First-principles data

- alpha-Hg₂MoO₄: BEEF-vdW (remark: doubtful: it includes the strain energy of another functional's geometry) E_f -1.2 eV/atom
- cubic Rb₃CoH₆ (Fm-3m): GGA-PBEsol E_f -0.2 eV/atom
- Ba2RuPbS6 (P4/mmm): HSE06 hybrid DFT (remark: doubtful: it includes the strain energy of another functional's geometry) E_f -0.8 eV/atom
- orthorhombic Ti₃Ru₅ (Cmmm): MACE-MPA-0 (machine-learned potential) E_f -0.4 eV/atom
- tetragonal Ta₅W₄ (I4/mmm): GGA-PBEsol E_f -0.1 eV/atom
- trigonal RaBi₂O₆ (P-31m): HSE06 hybrid DFT E_f -1.3 eV/atom
- Po3P2 (R-3m): rev-vdW-DF2 E_f 0.2 eV/atom
- orthorhombic ZrTaV₆ (Amm2): MACE-MPA-0 (machine-learned potential) E_f 0.1 eV/atom
- trigonal HfTaSe₄ (P-3m1): optB88-vdW E_f -1.1 eV/atom
- Ag2GaBSe4 (Ama2): GGA-PBEsol E_f -0.2 eV/atom
- SrAsF (Cmcm): HSE06 hybrid DFT (remark: doubtful: it includes the strain energy of another functional's geometry) E_f -2.4 eV/atom
- hexagonal SrCuSn (P6₃/mmc): PET-OMat-S (machine-learned potential) E_f -0.4 eV/atom